Calculated properties

At the MACE-MPA-0 (machine-learned potential) level, Li2TaNbO6 (space group R3) ((10-10)-plane biaxial strain: +0.75%) shows an E(ε) − E(0) of 0.557 meV per atom and an average in-plane stress (σ_xx + σ_yy)/2 (tensile > 0) of 0.998 GPa.
According to PET-OMat-S (machine-learned potential), GeSi7 (space group R3m) ((0001)-plane biaxial strain: +0.8%) has an E(ε) − E(0) of 1.666 meV per atom and an average in-plane stress (σ_xx + σ_yy)/2 (tensile > 0) of 1.591 GPa.
At the PBE+D3(BJ) level, WMoS4 (space group P-6m2) ((0001)-plane biaxial strain: -1%) shows an E(ε) − E(0) of 3.441 meV per atom and an average in-plane stress (σ_xx + σ_yy)/2 (tensile > 0) of -3.048 GPa.
At the TPSS level, wurtzite indium(III) antimonide (+2% (0001) biaxial strain, out-of-plane dimension fixed) shows an E(ε) − E(0) of 7.355 meV per atom and an average in-plane stress (σ_xx + σ_yy)/2 (tensile > 0) of 1.702 GPa.
At the PBE level, Si2CGe (space group Pmn2_1) (-2.25% (001) biaxial strain, out-of-plane dimension fixed) (remark: doubtful) shows an E(ε) − E(0) of 13.72 meV per atom.
According to PBEsol, MoCo2 (space group Fd-3m) ((001)-plane biaxial strain: +2.4%) (remark: doubtful) has an E(ε) − E(0) of 17.66 meV per atom.
According to LDA, 2H-tungsten diselenide (space group P6_3/mmc) ((0001)-plane biaxial strain: +0.8%) has an E(ε) − E(0) of 1.707 meV per atom and an average in-plane stress (σ_xx + σ_yy)/2 (tensile > 0) of 1.924 GPa.
At the PET-MAD-S 1.6 (machine-learned potential) level, Ta4NbC5 (space group R-3m) (-1.5% (0001) biaxial strain, out-of-plane dimension fixed) shows an E(ε) − E(0) of 8.817 meV per atom and an average in-plane stress (σ_xx + σ_yy)/2 (tensile > 0) of -8.739 GPa.